First-principles data

VTlSbCl6 [P312, No. 149]
functional: r²SCAN+U+rVV10
E(VB) − E(VB−1) in the spin channel of the valence-band maximum: 0.02 eV

Ga2InCoO6 [C2/c, No. 15]
functional: r²SCAN+U
E(VB) − E(VB−1) in the spin channel of the valence-band maximum: 0.01 eV

PuSrTlCl6 [P-31c, No. 163]
functional: r²SCAN+rVV10
E(VB) − E(VB−1) in the spin channel of the valence-band maximum: 0.00 eV
splitting between the highest spin-up and highest spin-down valence states: 1.58 eV

CuK2F5 [P4/mmm, No. 123]
functional: r2SCAN meta-GGA
E(VB) − E(VB−1) in the spin channel of the valence-band maximum: 0.65 eV

Ni4ZnO5 [Immm, No. 71]
functional: r²SCAN+U
E(VB) − E(VB−1) in the spin channel of the valence-band maximum: 0.24 eV

CrLaPoO6 [P-31c, No. 163]
functional: r2SCAN meta-GGA
E(VB) − E(VB−1) in the spin channel of the valence-band maximum: 0.00 eV

MnSe2O8 [C2/m, No. 12]
functional: r²SCAN+rVV10
E(VB) − E(VB−1) in the spin channel of the valence-band maximum: 0.02 eV

CrBi2K3Se6 [C2/m, No. 12]
functional: r²SCAN+rVV10
E(VB) − E(VB−1) in the spin channel of the valence-band maximum: 0.01 eV

YGaIrO6 [P-31c]
functional: r2SCAN meta-GGA
E(VB) − E(VB−1) in the spin channel of the valence-band maximum: 0.05 eV

MoGa2MnO8 [Cmmm, No. 65]
functional: r²SCAN+U
E(VB) − E(VB−1) in the spin channel of the valence-band maximum: 0.34 eV

Co2Te3O8 [C2/c, No. 15]
functional: r²SCAN+U
E(VB) − E(VB−1) in the spin channel of the valence-band maximum: 0.00 eV

TiVO4 [P21/c]
functional: r²SCAN+U
E(VB) − E(VB−1) in the spin channel of the valence-band maximum: 0.00 eV

KTiI3 [P1]
functional: r²SCAN+U+rVV10
E(VB) − E(VB−1) in the spin channel of the valence-band maximum: 0.00 eV
splitting between the highest spin-up and highest spin-down valence states: 0.06 eV

RaCuCmS3 [Cmcm, No. 63]
functional: r²SCAN+rVV10
E(VB) − E(VB−1) in the spin channel of the valence-band maximum: 0.03 eV

triplite-type Co2(PO4)F [C2/c]
functional: r²SCAN+U
E(VB) − E(VB−1) in the spin channel of the valence-band maximum: 0.01 eV

RuInSr2O6 [Fm-3m, No. 225]
functional: r2SCAN meta-GGA
E(VB) − E(VB−1) in the spin channel of the valence-band maximum: 0.32 eV

MnBaS3 [P6_3/mmc, No. 194]
functional: r2SCAN meta-GGA
E(VB) − E(VB−1) in the spin channel of the valence-band maximum: 0.24 eV

Li4GeIrO6 [C2]
functional: r2SCAN meta-GGA
E(VB) − E(VB−1) in the spin channel of the valence-band maximum: 0.23 eV

RuCaNaCl6 [P-31c, No. 163]
functional: r²SCAN+rVV10
E(VB) − E(VB−1) in the spin channel of the valence-band maximum: 0.00 eV

CoTi3V2P6O24 [P1, No. 1]
functional: r²SCAN+U
E(VB) − E(VB−1) in the spin channel of the valence-band maximum: 0.00 eV
splitting between the highest spin-up and highest spin-down valence states: 0.83 eV

NiHgMgF6 [P-31c, No. 163]
functional: r²SCAN+U
E(VB) − E(VB−1) in the spin channel of the valence-band maximum: 0.00 eV

CsCoRhSe3 [P21/m]
functional: r²SCAN+rVV10
E(VB) − E(VB−1) in the spin channel of the valence-band maximum: 0.12 eV

Fe2Ba2OS2F2 [I4/mmm, No. 139]
functional: r2SCAN meta-GGA
E(VB) − E(VB−1) in the spin channel of the valence-band maximum: 0.12 eV

VGaBr4 [C2/m, No. 12]
functional: r²SCAN+U+rVV10
E(VB) − E(VB−1) in the spin channel of the valence-band maximum: 0.00 eV

CrBiPoO6 [P-31c, No. 163]
functional: r2SCAN meta-GGA
E(VB) − E(VB−1) in the spin channel of the valence-band maximum: 0.01 eV

MnCu6La4S10 [P-1, No. 2]
functional: r2SCAN meta-GGA
E(VB) − E(VB−1) in the spin channel of the valence-band maximum: 0.00 eV

K2BiPuO6 [Fm-3m]
functional: r2SCAN meta-GGA
E(VB) − E(VB−1) in the spin channel of the valence-band maximum: 0.26 eV

Bi2GdO4F [P4/mmm, No. 123]
functional: r2SCAN meta-GGA
E(VB) − E(VB−1) in the spin channel of the valence-band maximum: 0.17 eV

CaMn2Cm2Ti2O12 [P1]
functional: r²SCAN+U
E(VB) − E(VB−1) in the spin channel of the valence-band maximum: 0.01 eV

MoLi2Na2O4 [P-1, No. 2]
functional: r²SCAN+U
E(VB) − E(VB−1) in the spin channel of the valence-band maximum: 0.36 eV

CrVO3 [P1]
functional: r²SCAN+U
E(VB) − E(VB−1) in the spin channel of the valence-band maximum: 0.13 eV

Ta2CuO6 [Imm2, No. 44]
functional: r2SCAN meta-GGA
E(VB) − E(VB−1) in the spin channel of the valence-band maximum: 0.00 eV